Computed values

compound, symmetry, system, functional, wavenumber of the lowest-lying optical phonon at the Brillouin zone centre (negative if imaginary) [cm^-1]
Cd4SnSe2Te3, "R3m, rhombohedral", -, PET-OMAD-S (machine-learned potential), 31.57
ZrNi2Si5, I4/mmm, -, MACE-MPA-0 (machine-learned potential), -36.08
C6H3Cl2NO2, "P21/m, monoclinic", at a pressure of 4 GPa, r2SCAN+D3(BJ), 38.70
CdSb2, "I4122, tetragonal", -, PET-MAD-S 1.6 (machine-learned potential), 39.46